Computed values

* Co2MgCa2 (C2/m): PBEsol longitudinal speed of sound in a polycrystal 4.870 km/s, transverse speed of sound in a polycrystal 2.527 km/s, elastic Debye temperature 311.0 K
* SnRh6Ti3Ge2 (Immm): PBEsol longitudinal speed of sound in a polycrystal 5.665 km/s, transverse speed of sound in a polycrystal 2.748 km/s, elastic Debye temperature 378.4 K
* KNaLi4Ag2I8 (Cm): PBEsol longitudinal speed of sound in a polycrystal 2.225 km/s, transverse speed of sound in a polycrystal 0.792 km/s, elastic Debye temperature 81.10 K
* Zn4SeTeS2 (Cm): PBEsol longitudinal speed of sound in a polycrystal 4.545 km/s, transverse speed of sound in a polycrystal 2.387 km/s, elastic Debye temperature 283.3 K
* PdTiHf5Sb (Pmm2): PBEsol longitudinal speed of sound in a polycrystal 4.058 km/s, transverse speed of sound in a polycrystal 2.153 km/s, elastic Debye temperature 266.4 K
* V3Se (Pm-3n): PET-OMat-S (machine-learned potential) longitudinal speed of sound in a polycrystal 6.096 km/s, transverse speed of sound in a polycrystal 3.365 km/s, elastic Debye temperature 472.7 K
* IrCoRhAl4 (Amm2): HSE06 longitudinal speed of sound in a polycrystal 6.144 km/s, transverse speed of sound in a polycrystal 3.312 km/s, elastic Debye temperature 456.8 K
* MnCs2Br6 (Fm-3m): MACE-MPA-0 (machine-learned potential) longitudinal speed of sound in a polycrystal 1.835 km/s, transverse speed of sound in a polycrystal 1.094 km/s, elastic Debye temperature 107.5 K